Computed values

formula, symmetry, case, functional, remark, result
K2ZnF4, I4/mmm, "(100) surface, 10.2 Å film", GGA-PBEsol, -, ionization energy 5.8 eV
BeZnMg6S8, Amm2, -, GGA-PBEsol, -, energy of mixing from BeMg3S4 and ZnMg3S4 in the I-42m structure 4.406 meV/atom
Mg-In-Bi compound Mg6InBi5, P-1, "(010) surface, film thickness 19.6 Å", BEEF-vdW, doubtful: it includes the strain energy of another functional's geometry, surface energy 0.4 J/m²
Ca-Cu-Ga compound Ca3Cu7Ga2, C2/m, "neutral Ca vacancy (20-fold site), periodic cell with 36 atoms", r2SCAN+rVV10, -, density of states within about 0.4 eV of the Fermi level 0.431 states/eV per atom
In7As4Sb3, R3, -, PET-OMat-S (machine-learned potential), -, formation energy -0.2 eV per atom
InAlBP3(100) surface, Pmn21, film thickness 11.1 Å, HSE, -, electron affinity 4.0 eV
La2CuIn7, P4mm, "Pd substituting for Cu, 1 in 4", r²SCAN, -, lattice constant a 4.692 Å; lattice constant c 11.78 Å; mean distance from the doped site to its 5 nearest neighbours 2.651 Å; change in volume per atom 0.471 %
magnesium lead tin sulfide (Mg2Pb2SnS5), C2/m, -, GGA-PBEsol, -, calculated gap between filled and empty levels 0.000 eV
Ga8Te3Se4S, P1, "P dopant on a Se site (site 3 of 4), sublattice concentration 1/8", r2SCAN+D3(BJ), "doubtful: the moment doesn't fit the electron count, so bands are partly filled on this k-mesh", net spin moment of the cell 0.556 μB; largest spin moment on one atom 0.065 μB
strontium plutonium oxide (SrPuO4), R-3m, -, MS-B86bl, doubtful: it includes the strain energy of another functional's geometry, formation energy -2.7 eV per atom
Ag-Cu compound Ag2Cu7, P-31m, -, EAM (force field), -, bulk modulus 110 GPa
Hg2AlIn7Sb8Te2, Pm, -, HSE, -, calculated band gap 0.4 eV
Y6GeTe3Se2(010) surface, C2/m, film thickness 18.6 Å, WC, -, work function 2.6 eV
Hf2GaN, P63/mmc, "(10-10) surface, 13.8 Å film", GGA-PBEsol, -, density of states within about 0.2 eV of the Fermi level 0.503 states/eV per atom
Mg-Pt-Cu compound Mg4PtCu, I422, "(100) surface, film thickness 6.4 Å", r²SCAN, -, surface energy 1.2 J/m²
Sc-Zr-Ir-Ag compound ScZrIrAg, F-43m, "neutral Zr vacancy, periodic cell with 32 atoms", MS-PBEl, -, density of states within about 0.4 eV of the Fermi level 0.711 states/eV per atom
scandium indium bismuth oxide (Sc4InBiO), P21/m, "Ta dopant on a Sc site (site 1 of 3), sublattice concentration 1/16", HSE, doubtful: it includes the strain energy of another functional's geometry, substitution energy 2.8 eV
ε-FeSi, P213, "Sn substituting for Fe, 1 in 16", PBEsol+SOC, -, "net spin moment of the cell 2.038 μB; largest spin moment on one atom 0.447 μB; largest orbital moment on one atom, in size 0.009 μB"
MgCd2Se2Te(11-20) surface, P3m1, film thickness 8.7 Å, PET-OMAD-S (machine-learned potential), -, surface energy 0.3 J/m²
yttrium scandium aluminum nitride (YScAlN3), Cm, -, DFT-LDA, doubtful: it includes the strain energy of another functional's geometry, energy of mixing from Sc2AlN3 and Y2AlN3 in the C2/m structure 51.52 meV/atom
Hf-Zr-Rh compound Hf3ZrRh2, P4mm, "Nb dopant on a Zr site, sublattice concentration 1/4", optB88-vdW, -, density of states within about 0.4 eV of the Fermi level 0.726 states/eV per atom
Mo-Fe-Al compound MoFe2Al, Fm-3m, "(110) surface, film thickness 10.2 Å", PBEsol+SOC, not the ground state, "density of states within about 0.2 eV of the Fermi level 0.757 states/eV per atom; largest spin moment on one atom 0.720 μB; largest orbital moment on one atom, in size 0.029 μB"
nickel zirconium germanide (Ni2ZrGe2), I4/mmm, "(100) surface, film thickness 7.6 Å", HSE12s, -, calculated band gap 0.0 eV
Sc5TiIn6, Immm, -, vdW-DF, -, density of states within about 0.4 eV of the Fermi level 0.805 states/eV per atom; spin polarisation near the Fermi level 1.95 %; largest spin moment on one atom 1.290 μB
CsRbOsO4, I-4, "Ba substituting for Rb, 1 in 4", HSE, -, calculated widest gap near the Fermi level 2.248 eV; calculated gap between filled and empty levels 0.141 eV; net spin moment of the cell 1 μB; largest spin moment on one atom 0.173 μB
Sc5SbTe4, I4/m, "S dopant on a Te site, sublattice concentration 1/12", DFT-LDA, doubtful: it includes the strain energy of another functional's geometry, substitution energy -2.0 eV
BaZrGeO5, C2/c, "Sb dopant on a Ge site, sublattice concentration 1/4", r2SCAN+rVV10, -, substitution energy 2.8 eV
BiSb5Se2Te7, P3m1, -, HSE06+D3(BJ), -, calculated widest gap near the Fermi level 0.498 eV; calculated gap between filled and empty levels 0.498 eV
In2AlGaNAs3, Aem2, -, PET-OMat-S (machine-learned potential), -, energy of mixing from In2Al2NAs3 and In2Ga2NAs3 in the Pmm2 structure 0.890 meV/atom
U-Re-Os-Al compound U4ReOsAl6, P-3m1, "(10-10) surface, film thickness 4.5 Å", rVV10, doubtful: it includes the strain energy of another functional's geometry, surface energy 1.7 J/m²
iron cobalt silicide (Fe8Co2Si), C2/m, -, DFT-LDA, -, density of states within about 0.4 eV of the Fermi level 1.002 states/eV per atom; spin polarisation near the Fermi level -12.65 %; largest spin moment on one atom 2.426 μB
CsIBr2, R-3m, -, GGA-PBEsol, -, electron effective mass 0.70 electron masses